DFT results

When gaseous TaCl4(Me-amd)⁺ (doublet, cation of: tetrachloro(N,N'-dimethylacetamidinato)tantalum) is calculated with ωB97X-D3(BJ), the highest Cl Hirshfeld spin population is 0.03 and the Hirshfeld spin population on the N,N'-dimethylacetamidinato ligand is 0.95.